DFT results

* chromium titanium vanadium sulfide CrTi₂V₂S₆ in R3̄, rhombohedral: r2SCAN volume per atom 17 Å³ per atom